First-principles data

Compound  Symmetry  System  Theory  Result
PdTl3Na3Br8  #12  -  r2SCAN+rVV10  V/N 31 A^3/atom
Ga3PtY3Ge2  #189  -  DFT-r2SCAN  V/N 20 A^3/atom
C18H16N2S2  #14  -  DFT-HSE06  calculated E_g (direct) 4.25 eV; bandgap calculated with spin–orbit coupling (SOC) 4.19 eV
PtRh4Nb5  #123  -  DFT-r2SCAN  niobium 4d density of states at the Fermi energy per eV per niobium atom 1.00; rhodium 4d density of states at the Fermi energy per eV per rhodium atom 0.43; platinum 5d density of states at the Fermi energy per eV per platinum atom 0.26
NpRbSbO6  #74  121Sb Mössbauer spectroscopy  DFT-r2SCAN  Sb Mössbauer isomer shift with respect to InSb 8.38 mm/s; e²qQ for Sb 2.53 mm/s; electric field gradient V_zz at Sb -5.76 ×10²¹ V/m²; asymmetry parameter of the electric field gradient at Sb 0.04
Cu2YKP2  #164  -  DFT-r2SCAN  occupied P 3p band center relative to the Fermi level -3.43 eV
Mn2La2RaO7  #139  -  r2SCAN+U  unscreened Drude plasma frequency ħω_p 2.21 eV; minimum Drude plasma frequency over polarization directions 0.29 eV; total solar absorptance of an opaque surface 76 %; T_lum (film thickness 10 nm) 85 %; width of the hyperbolic region 0.60 eV; mean interband ε″ (800–2500 nm) 5.1
Rb6MnS4  P63mc  -  r2SCAN+rVV10  m_e* (DOS) 0.47 m0; effective density of states for electrons at T = 300 K 8.1e+18 cm⁻³; CB1–CB2 separation within the CBM spin channel 0.25 eV; effective mass of holes 12 m0; m_dh* 7.5 m0; effective density of states at the valence band edge at 300 K 5.1e+20 cm⁻³
ZnPtRhCa2  #44  -  DFT-r2SCAN  E_f -0.7 eV atom⁻¹
Cu4Sb  #87  -  DFT-r2SCAN  shortest Cu–Cu distance 2.54 angstrom; nearest-neighbour Cu–Sb distance 2.68 angstrom
LaSrGe2  #26  -  DFT-r2SCAN  5d orbital population per La atom (occupied states) 2.3; occupied La 5d band center relative to the Fermi level -1.93 eV; 4f orbital population per La atom (occupied states) 0.1; occupied La 4f band center relative to the Fermi level -1.55 eV; 4s orbital population per Ge atom (occupied states) 1.5; occupied Ge 4s band center relative to the Fermi level -8.44 eV
PbLiCsCl6  #149  -  DFT-HSE06  calculated E_g (direct) 2.98 eV; bandgap calculated with spin–orbit coupling (SOC) 2.96 eV; calculated min. direct gap (incl. SOC) 2.96 eV
hexagonal Dy2O3  -  -  DFT-r2SCAN  electron mass m* in the basal (ab) plane 0.74 m0; electron effective mass along [001] 1.0 m0
CoNb  #166  -  DFT-r2SCAN  spontaneous magnetization 0.094 T; DOS spin polarization at E_F -4 %
GaAg3Sc4  #166  -  DFT-r2SCAN  V/N 20 A^3/atom
NaLiMnO3  C2/m  -  r2SCAN+U  effective mass of holes in the b direction 2.9 m0; hole effective mass along the a axis 3.1 m0; effective mass of holes along c* 39 m0
AlNi7Si2  #139  -  DFT-r2SCAN  ε_2 at 3 eV excluding the intraband (Drude) term 10; ε_2 at 5 eV excluding the intraband (Drude) term 6.8
CaAc2CoO6  P21/c  -  r2SCAN+U  nearest-neighbour Co–O distance 1.88 angstrom; nearest-neighbour Ca–O distance 2.23 angstrom; nearest-neighbour Ac–O distance 2.54 angstrom
Al2RhNiCo2Mn2  #115  -  DFT-r2SCAN  electronic density of states at the Fermi level N(E_F) 0.30 per eV per atom
Ga2CuBaSi  #44  -  DFT-r2SCAN  5p orbital population per Ba atom (occupied states) 5.9; occupied Ba 5p band center relative to the Fermi level -13.26 eV; 3d orbital population per Cu atom (occupied states) 9.7; occupied Cu 3d band center relative to the Fermi level -3.01 eV; 4s orbital population per Ga atom (occupied states) 1.2; occupied Ga 4s band center relative to the Fermi level -6.62 eV
CaGeN2  #122  -  DFT-r2SCAN  m_e* (DOS) 0.32 m0; effective density of states for electrons at T = 300 K 4.6e+18 cm⁻³; energy distance from the lowest conduction band to the next 1.14 eV; effective mass of holes 0.98 m0; m_dh* 1.2 m0; effective density of states at the valence band edge at 300 K 3.2e+19 cm⁻³
VCrMg30O32  #123  -  r2SCAN+U shifted to the HSE06 gap  long-wavelength refractive index 1.70; ε_∞ 2.89; RI at 589 nm 1.71; long-wavelength birefringence 0.001; birefringence at 589 nm 0.001; ν_d 66
Mg2Rh4GaSn  P4/mmm  -  DFT-r2SCAN  average Bader charge of Mg 1.61 e; average Bader charge of Rh -1.05 e; average Bader charge of Ga 0.45 e; average Bader charge of Sn 0.53 e
Bi3MgCa  #57  -  r2SCAN+rVV10  V/N 29 A^3/atom